Simulation summary

Task: estimate the r2SCAN0 result for KRbSe<sub>2</sub>O<sub>8</sub>F<sub>2</sub> (space group P1) (remark: doubtful: it includes the strain energy of another functional's geometry).
Answer: energy of mixing ΔE<sub>mix</sub> (reference states: RbSeO<sub>4</sub>F and KSeO<sub>4</sub>F, both in space group P-1) 1.608 meV/atom